First-principles data

Formula; Space group; Case; Theory; Remark; Result
one Mo atom on free-standing monolayer 1T-TiS2 with one S vacancy in the upper face; -; at the transition state for passing through; r2SCAN+rVV10; -; "z (mid-plane of the sheet = 0) -1.01 angstrom; Mo Bader charge 0.74 e; Hirshfeld magnetic moment of Mo 0.91 Bohr magnetons; M_tot 0 Bohr magnetons; nearest-neighbour Mo–S distance 2.19 angstrom; nearest-neighbour Mo–Ti distance 2.62 angstrom"
alpha-quartz silica; No. 154; nitrogen–phosphorus defect pair (N_O–P_Si), charge -1, spin 1/2, about C1 symmetry, nucleus: O with 1 Si at 1.60 Å and 1 P at 1.71 Å, 1.71 Å from the atom with the most spin; HSE06 hybrid DFT; this charge is never the stable one; "¹⁷O principal hyperfine coupling constant (smallest in magnitude) -84.0 MHz; principal component of A(¹⁷O) with the second-largest magnitude -85.7 MHz; largest-magnitude principal value of the ¹⁷O hyperfine tensor -172 MHz; core-polarization contribution to the ¹⁷O isotropic hyperfine coupling constant 22.4 MHz"
anatase polymorph of TiO₂ with substitution of 1 Ti by Ta and 1 O by N in every 16 formula units; -; lowest arrangement found, stress-free, space group Pm, the ideal anatase cell's axes a ≤ b; DFT (PBEsol); the same calculation in PBEsol on the r2SCAN+rVV10 structure missed its lab check; "ion-clamped dielectric constant in the a direction 6.79; clamped-ion permittivity along the b axis 7.05; ε^∞_cc 6.32"
Bi2 cluster on H-terminated Si(111) (one H per top Si atom); -; lowest form found, unreacted with the surface; DFT (PBEsol); "the same calculation in r2SCAN+rVV10 missed its lab check; rests on an intact structure that is metastable against reacting with the surface"; "binding energy per atom relative to isolated adatoms (positive = bound) 1.45 eV; reaction energy for cluster(N) → cluster(N−1) + isolated adatom, all adsorbed 2.91 eV"